Within r²SCAN, TaHfCAs [P-6m2] is found to have a formation energy per atom of -0.91 eV/atom.

Within r2SCAN with independent particles and HSE06's gap, at long wavelengths, Cs3P7 [P41] is found to have a long-wavelength birefringence in the independent-particle approximation of 0.014 and a static refractive index in the independent-particle approximation of 2.22.

Within HSE, lead chloride [Fm-3m] is found to have a calculated minimum vertical gap between the valence and conduction bands of 5.07 eV. In the lab, PbCl2 (orthorhombic, Pnma) shows a band gap of 4.88 eV (298 K).

delafossite CuInO2 [R-3m] was studied in DD-r2SCANH with spin-orbit coupling, where its calculated energy gap equals 2.23 eV.

Within Boltzmann equation in PET-MAD, on a structure that the potential relaxed and DFT didn't, potassium tungstate [Fd-3m] (temperature: 300) is found to have a wave-like tunneling fraction of κL at 300 K from the Boltzmann transport equation with a machine learning potential of 17 %, a relative contribution of four-phonon processes to the scattering of heat-carrying modes at 300 K, from the Boltzmann transport equation with a machine-learned potential of 14 % and a thermal-conductivity-weighted median phonon mean free path at 300 K from the BTE with a machine-learning interatomic potential of 9.1 nm.

ZnLi2O2 [P4_2/nmc] was studied in the Bethe-Salpeter equation (on r2SCAN's bands), where its Eb^BSE (lowest singlet exciton) equals 0.496 eV, its energy offset ΔE of the lowest optically bright exciton from the lowest singlet state equals 0.000 meV, its total oscillator strength per unit volume of the lowest-energy bright exciton equals 2.47 per nm³, its oscillator strength of the first bright exciton along its strongest polarization direction equals 3.7 per nm³ and its singlet–triplet energy gap ΔEST equals 104.8 meV.

Within r2SCAN with independent particles and HSE06's gap, at long wavelengths, MoMgRb4N4 [I222] is found to have a long-wavelength birefringence in the independent-particle approximation of 0.179 and a static refractive index in the independent-particle approximation of 2.08.

Within GGA-PBEsol, γ-TiAl [P4/mmm] is found to have a ratio of the largest to the smallest principal resistivity of 1.80, a phonon-limited resistivity along the most conductive direction at 300 K of 16.43 uOhm cm, a line resistivity at 8 nm linewidth and 300 K (square cross-section) of 24.3 uOhm cm and a ρph(300 K) × density of 74.7 μΩ cm g/cm³.